Computed values

Compound, Symmetry, System, Functional, Result, observed
Fe2Si, P-62m, -, r2SCAN, power reflection coefficient at 589 nm 59.55 %; real part of the complex refractive index at 589 nm 3.086; real part of the complex refractive index at 193 nm 2.049, -
SnGeS3, P-31m, -, rev-vdW-DF2, power reflection coefficient at 589 nm 34.38 %; real part of the complex refractive index at 589 nm 3.381; extinction coefficient at 589 nm 1.190; real part of the complex refractive index at 193 nm 1.712; extinction coefficient at 193 nm 2.205, -
La5As4Bi, I4/mmm, "-3% uniaxial strain along [110], other dimensions held", v2-sregTM, power reflection coefficient at 589 nm 33.97 %; real part of the complex refractive index at 589 nm 3.079; extinction coefficient at 589 nm 1.419; real part of the complex refractive index at 193 nm 1.346; extinction coefficient at 193 nm 2.190, -
PtSnTiSe6, P3m1, "+2% uniaxial strain along [1-100], other dimensions held", r2SCAN+rVV10, power reflection coefficient at 589 nm 44.14 %; real part of the complex refractive index at 589 nm 3.731; extinction coefficient at 589 nm 2.082; real part of the complex refractive index at 193 nm 2.246; extinction coefficient at 193 nm 2.065, -
In4IrSc5, P4/mmm, +1% biaxial strain in the (001) plane, r2SCAN, power reflection coefficient at 589 nm 51.49 %; real part of the complex refractive index at 589 nm 3.205; real part of the complex refractive index at 193 nm 0.826; extinction coefficient at 193 nm 2.354, -
cotunnite HfO2, Pnma, +1% uniaxial strain along [010], G0W0+BSE, power reflection coefficient at 589 nm 15.98 %; real part of the complex refractive index at 589 nm 2.332, unstrained HfO2 (phase not stated): refractive index = 2.08 (at 480 nm)
Ba2CoZnO2S2, P3m1, -, B3PW91, power reflection coefficient at 589 nm 12.03 %; real part of the complex refractive index at 589 nm 2.062; extinction coefficient at 589 nm 0.000; real part of the complex refractive index at 193 nm 2.547; extinction coefficient at 193 nm 0.310, -
AgMn2Hf3, P4/mmm, at 15 GPa, PBEsol, power reflection coefficient at 589 nm 54.79 %; real part of the complex refractive index at 589 nm 3.709, -